DFT results

Formula; System; Functional; Remark; Initial-state ΔBE(Ga 1s) vs. the Ga mean in the defect-free film [eV]; Ga 1s binding energy shift without final-state effects, relative to the same atom in the absence of the defect [eV]
amorphous InGaZnO4 with a low mass density of 5.24 g cm⁻³; "Ga atom (bonded to 4 O; 3.46 Å from the defect) at an O vacancy holding one H (charge -1; as H on metal; the missing O was bonded to 2 In and 1 Ga; nearest metals In at 1.6 Å, In at 2.0 Å, In at 2.9 Å, In at 3.5 Å and Ga at 3.5 Å)"; r2SCAN; "not checked against measurements; a learned potential made the glass; metals trap two of the electrons, and in HSE06 such forms are almost never as stable as charge +1; without the cell's charged background, about 0.2 eV higher per unit of positive charge; with the core hole its sign may differ"; -0.08; -0.24